{"compound": "Os2W12Nb2Ta2Hf", "space_group": "Cmmm, No. 65", "system": "(100) facet", "method": "r2SCAN", "specific surface energy [J m⁻²]": 3.16}
{"compound": "Zn2Mo2Ti5C6", "space_group": "P-3m1, No. 164", "system": "(0001) facet, slab: large", "method": "the study of adsorption in HSE06 (starting from r²SCAN's structures)", "hybrid-DFT (HSE06) adsorption energy for *H [eV]": -0.14}
{"compound": "Y8AgSc7O32", "space_group": "Cm, No. 8", "method": "r2SCAN", "ρ [g/cm^3]": 4.80, "energy above the convex hull of competing phases [meV/atom]": 104, "crystal binding energy relative to isolated atoms [eV/atom]": 6.14}
{"compound": "AlBeNaTe3", "space_group": "C2/c, No. 15", "method": "r²SCAN+rVV10", "formation enthalpy [eV/atom]": -0.67}